Simulation summary

platinum dialuminide (PtAl2) (#225), CaF2-type, under uniaxial tensile stress along [110] by DFT (r2SCAN) (remark: past the first instability in r2SCAN) -> transverse strain (perpendicular to the load and to [001], at 20% tensile strain) -3.8 %, transverse strain (perpendicular to the load and to [001], at 21.2% tensile strain) -5.9 %, transverse strain (perpendicular to the load and to [001], at 21.9% tensile strain) -6.6 %
Si4O5N2/Si(001), Si atom (bonded to 2 O at 1.61 to 1.62 Å, 1 N at 1.83 Å and 1 Si at 2.33 Å; 2.3 Å from the defect's centre; 0.9 Å into the amorphous Si4O5N2 from the interface) at interstitial H (charge +1; 1.7 Å into the amorphous Si4O5N2 from the interface) in a stack by HSE06 ΔSCF (remark: atoms' shifts narrowly missed their lab check; one small model of the interface; the frozen core made Si's shifts 12% too large in test molecules) -> core-level Si 2p binding-energy shift (relative to the same atom without the defect) 1.21 eV
native oxide of tungsten, modeled as amorphous WO3 with 4.1 OH per nm², reaction O-H* + Ru(tmm)(CO)3 → O-Ru(CO)3(tmm·H)* (Ru(tmm)(CO)3 = tricarbonyl(trimethylenemethane)ruthenium) at a full inhibitor layer of butylphosphonic acid (bound by BuPO3H2 + OH* → PC4H10O3* + H2O; 1.4 per nm²), less one molecule per cell,, 1.46 nm² surface unit cell, gas-phase pressure of 10 Pa by transition-state theory on HSE06-D3(BJ)//r²SCAN+rVV10 (remark: not checked against measurements; from a constrained structure, not a true saddle; one patch of a glass that a learned potential made; with estimated vibrations) -> Arrhenius activation energy of the reaction from the adsorbed state (250 °C) 0.69 eV, log10 of the rate constant of the reaction from the adsorbed state in s⁻¹ (250 °C) 6.3, log10 of the reverse rate constant in s⁻¹ (250 °C) 1.7, log10 of the forward rate per site in s⁻¹, ignoring the reverse reaction (250 °C) 0.1
pristine Ru(0001), reaction Hf(OiPr)4 → C12H27HfO4* + H* (by C-H scission; Hf(OiPr)4 = tetraisopropoxohafnium) at a full inhibitor layer of aniline (bound by aniline → C6H6N* + ½ H2; 1.9 per nm²), less one molecule per cell,, simulation cell cross-section 1.57 nm² by r²SCAN+rVV10 -> reacting C-H distance at the transition state 1.54 Å, reacting H-Ru distance at the transition state 1.66 Å, reacting C-Ru distance at the transition state 2.40 Å
4H-carborundum (#186), N(i) migration, path: the lowest for long-range travel within one plane, charge 0 by hybrid DFT (HSE06) (remark: a rival form or path lies close; the supercell may bias an open shell's anisotropy; not checked against measurements) -> lowest principal value of the saddle's elastic dipole less the ground state's orientation average (positive if it expands the crystal) -8.9 eV, middle principal value of the saddle's elastic dipole less the ground state's orientation average (positive if it expands the crystal) -7.5 eV, highest principal value of the saddle's elastic dipole less the ground state's orientation average (positive if it expands the crystal) 11.5 eV
the reaction WF2* → WF* + F* on Si-terminated tetragonal WSi2(112) by r²SCAN+rVV10//rev-vdW-DF2 (remark: the same calculation in rev-vdW-DF2 missed its lab check) -> activation barrier from the adsorbed reactant 0.03 eV
Mo(110)-(2×1)-O (0.5 ML, threefold hollow sites), full inhibitor layer of butanethiol (bound by BuSH → C4H9S* + ½ H2), surface cell area 1.82 nm², 5.0 molecules nm⁻² by r²SCAN+rVV10 -> mean length of the S-Mo bonds to the surface 2.50 Å, mean Bader charge of a molecule's largest adsorbed fragment -0.38 e, change in the cell's dipole moment from the uninhibited surface (positive if its positive end points outward) 1.90 e Å
an interstitial O2 molecule in amorphous InGaZnO4 of low density (5.53 g/cm³), at a site beside a void where it rests at charge 0 as a triplet O2 molecule, with O bonded to no metal, and O bonded to no metal by HISS (remark: a learned potential made the glass; not checked against measurements, and a related check on crystals missed; one site in one model) -> transition level below conduction band (0/-2) 0.91 eV
α-AlF3(01-12) at its fivefold site, reaction Al* + 3 F* + 3 H(Me2amd)(g) → Al vacancy + Al(Me2amd)3(g) + 3 HF(g) (Me2amd = N,N'-dimethylacetamidinate) at a top Al atom (originally bonded to 5 F), 1.92 nm² cell by HSE06-D3(BJ)//r²SCAN+rVV10 (remark: r2SCAN+rVV10 missed its lab check on which materials etch) -> overall reaction energy per atom removed 5.96 eV
near-interface Si dangling bond backed by three N, Si3N4 on the polar faces of GaN, 1.0 Å into the amorphous Si3N4 from interface 2, the N face, (000-1), of GaN against Si3N4, total charge 0, reaction: Si• + H2 → Si-H + H by LC-ωPBE (remark: one path at one site in one model; the products have a lower arrangement; not checked against measurements) -> energy of the final state relative to the neutral dangling bond alone and H2 in the gas 0.52 eV
unmodified α-Al2O3(0001) surface, top Al atom (originally bonded to 3 O) carrying 2 HCOO (the surface has 2 H on its O atoms), 1.37 nm^2 surface supercell by r²SCAN+rVV10 -> Bader charge of the Al atom 2.61 e, total Bader charge of the ligands -1.79 e, outward displacement of the Al atom 1.08 Å, length of the Al atom's shortest bond to the surface 1.81 Å, number of the Al atom's remaining bonds to the surface 4
monoclinic HfO2 (P21/c), F on O's site next to In on Hf's site, charge 0, on the O site with 3 Hf at 2.04 to 2.14 Å by DFT (r2SCAN) (remark: such values missed their lab check) -> initial-state O 1s binding-energy shift from the perfect crystal (mean over 2 atoms 2.1 Å from the defect's centre) -0.03 eV, initial-state O 1s binding-energy shift from the perfect crystal (one atom 2.2 Å from the defect's centre) -0.18 eV, initial-state O 1s binding-energy shift from the perfect crystal (one atom 2.4 Å from the defect's centre) -0.07 eV, initial-state O 1s binding-energy shift from the perfect crystal (one atom 3.1 Å from the defect's centre) 0.05 eV, initial-state O 1s binding-energy shift from the perfect crystal (one atom 3.2 Å from the defect's centre, the lower in value of 2 sorts there) -0.27 eV, initial-state O 1s binding-energy shift from the perfect crystal (one atom 3.2 Å from the defect's centre, the higher in value of 2 sorts there) 0.03 eV
the reaction TaH2* → TaH* + H* on N-terminated ε-TaN(10-11) by r²SCAN+rVV10//rev-vdW-DF2 (remark: the same calculation in rev-vdW-DF2 missed its lab check; no saddle, as the path falls straight to the products) -> energy of the proposed path's top above the adsorbed reactant 0.54 eV
second saddle point on the pathway for aqueous-phase Si–N cleavage by HF in a SiF3–NH2 cluster representing silicon nitride, 3 further explicit waters, etchant at 1 mol/L, associative path; at this point: H transfer by B3LYP-D4/C-PCM -> Si-N distance (bond to the leaving group) 1.766 Å, magnitude of the imaginary frequency 400 cm-1
the reaction cyclo[C(CH2CH3)(SiH2)CHCHCHCH]* → cyclo[C(CH2CH3)(SiH)CHCHCHCH]* + H* on Ru/Si-terminated CsCl-type RuSi(110) by harmonic transition-state theory on RPBE//rev-vdW-DF2 -> log10 of the forward rate constant in s⁻¹ (200 °C) 8.3, log10 of the forward rate constant in s⁻¹ (300 °C) 9.2, log10 of the forward rate constant in s⁻¹ (400 °C) 9.9, log10 of the backward rate constant in s⁻¹ (300 °C, per site at unit coverages) 10.2
5-layer stack of WSe2 in AbA CaC BcB CbC BaB stacking, stacking notation starts at the bottom, capitals mark anions by rev-vdW-DF2 with spin-orbit coupling (remark: not checked against measurements) -> conduction band minimum relative to the vacuum above (at 0.56 of the way from Γ to K) -4.127 eV, share of the conduction band minimum on layer 1 from the bottom 7 %, share of the conduction band minimum on layer 2 from the bottom 28 %, share of the conduction band minimum on layer 3 from the bottom 48 %, share of the conduction band minimum on layer 4 from the bottom 15 %, share of the conduction band minimum on layer 5 from the bottom 2 %
CaZnSi (#194), cell and coordinates from the r²SCAN meta-GGA by PBEsol + Boltzmann transport with a constant mean free path (remark: the same calculation in r2SCAN missed its lab check; the mean Hall coefficient's sign depends on the scattering that is assumed) -> ordinary weak-field Hall coefficient at 295 K (negative if electron-like) (field along a) -37.3 ×10⁻¹⁰ m³/C, ordinary weak-field Hall coefficient at 295 K (negative if electron-like) (field along c) 22.1 ×10⁻¹⁰ m³/C, ordinary weak-field Hall coefficient at 295 K (negative if electron-like) (averaged over directions) -17.5 ×10⁻¹⁰ m³/C
Si(111), with one F on each top Si atom, etch step (*Si)2SiF2 + H2O(g) → (*Si)SiF2(OH) + *SiH (H2O breaking the Si-Si back bond; once the site has reacted with 1 F2), 1.15 nm² cell by rev-vdW-DF2//r²SCAN+rVV10 (remark: r2SCAN+rVV10 missed its lab check on barriers; a higher saddle may lie on the way; an adsorbed atom starts beneath the surface; the saddle covers only a later part of the step) -> activation barrier (from the adsorbed state) 0.87 eV, transition-state energy (relative to the separated reactants) 0.55 eV, overall barrier (largest rise from any state to a later one) 0.87 eV
gaseous CClBr2I⁻, doublet, anion of: dibromochloroiodomethane by ωB97X-D3(BJ) -> Hirshfeld charge on the C atom -0.12 e, Hirshfeld charge on the Cl atom -0.10 e, Hirshfeld charge on each Br atom -0.12 e, Hirshfeld charge on the I atom -0.53 e, Hirshfeld spin population on the C atom 0.39, Hirshfeld spin population on the Cl atom 0.06
LaPdSn (P-62m), r2SCAN structure by r²SCAN+SOC -> product ρλ of resistivity and mean free path (constant mean free path, along a) 75.4 ×10⁻¹⁶ Ω m², product ρλ of resistivity and mean free path (constant mean free path, along c) 25.6 ×10⁻¹⁶ Ω m², product ρλ of resistivity and mean free path (constant mean free path, from the conductivity's mean over directions) 45.7 ×10⁻¹⁶ Ω m²
Ir(111)-(2×2)-O (θ = 1/4, fcc sites), surface Ir atom (bonded to 9 Ir, and to I of the adsorbate; 1.3 Å below the adsorbate-free surface's top heavy atom; one of 3 alike) beside reacted HI (split into I (on Ir) and H (on O)), surface coverage 0.98 nm⁻² by r²SCAN+rVV10 (remark: other products may be lower) -> shortest bond length Ir-Ir 2.64 Å, longest bond length Ir-Ir 2.77 Å, bond length Ir-I (to the adsorbate) 2.82 Å
P_Ta in a-Ta2N, average over sites by PBEsol on r²SCAN geometries (remark: not checked against measurements; a learned potential made the glass; only 2 sites gave a value; sites were chosen for an easy hop of the host's atom) -> barrier to hop into a neighbouring Ta vacancy 0.60 eV
bare TiN(100) slab, reaction Ru(EtCp)2 → C14H17Ru* + H* (by C-H scission, on the surface's metal atoms; Ru(EtCp)2 = bis(ethylcyclopentadienyl)ruthenium) at a full inhibitor layer of 1,3-dimethylimidazol-2-ylidene (bound by IMe → C5H7N2* + ½ H2; 3.4 per nm²), simulation cell cross-section 1.78 nm² by rev-vdW-DF2//r²SCAN+rVV10 (remark: not checked against measurements; its electronic state is in doubt) -> activation barrier (from the adsorbed state) 2.07 eV
bixbyite diindium trioxide (#206), Sc(In), In site with C2 symmetry, neutral charge state, defect concentration 1 × 10²⁰ cm⁻³ by PBEsol (partly with r²SCAN force constants) + T-matrix and Boltzmann transport (remark: the same calculation in r2SCAN missed its lab check) -> lattice thermal conductivity at 200 K 21.0 W/(m K), lattice thermal conductivity at 400 K 9.00 W/(m K), lattice thermal conductivity at 600 K 5.98 W/(m K)